Computed values

NaLa2OsO6 (P21/c), 189Os Mössbauer spectrum
functional: r²SCAN
isomer shift against a source of ¹⁸⁹Ir (Os): -0.15 mm/s

Os4 P12 Pr1 (Im-3), 189Os Mössbauer parameters
functional: r²SCAN
isomer shift against a source of ¹⁸⁹Ir (Os): 0.02 mm/s

osmium(IV) chloride (Cmmm), 189Os Mössbauer parameters
functional: r2SCAN+rVV10
isomer shift against a source of ¹⁸⁹Ir (Os): 0.84 mm/s

TaOsSb (F-43m), 189Os Mössbauer spectrum
functional: r²SCAN
isomer shift against a source of ¹⁸⁹Ir (Os): -0.29 mm/s
quadrupole coupling (Os): 0.00 mm/s

O3 Os1 Sr1 (C2/m), 189Os Mössbauer parameters
functional: r²SCAN
isomer shift against a source of ¹⁸⁹Ir (Os): -1.47 mm/s

La7OsCl12 (R-3), 189Os Mössbauer spectrum
functional: r2SCAN+rVV10
isomer shift against a source of ¹⁸⁹Ir (Os): -3.37 mm/s

O6 Os1 Rb1 Te1 (P312), 189Os Mössbauer parameters
functional: r²SCAN
isomer shift against a source of ¹⁸⁹Ir (Os): -0.16 mm/s

Cl6 Cu1 Os1 Tl1 (C2), 189Os Mössbauer parameters
functional: r2SCAN+rVV10
isomer shift against a source of ¹⁸⁹Ir (Os): 1.47 mm/s